DFT results

When tetragonal LaNi2B2C (lanthanum nickel borocarbide) (space group No. 139) is calculated with r2SCAN meta-GGA, the ρ(300 K) for 8 nm × 8 nm wire from r2SCAN is 25.9 uOhm cm. When ZrBeSi (space group P63/mmc) is calculated with r2SCAN meta-GGA, the ρ(300 K) for 8 nm × 8 nm wire from r2SCAN is 58.5 uOhm cm. We ran r2SCAN meta-GGA on rhombohedral Ti2CN (space group No. 166) and found that its ρ(300 K) for 8 nm × 8 nm wire from r2SCAN is 24.1 uOhm cm. When tetragonal Cd2Pt2Sr (space group No. 139) is calculated with r2SCAN meta-GGA, the ρ(300 K) for 8 nm × 8 nm wire from r2SCAN is 17.6 uOhm cm.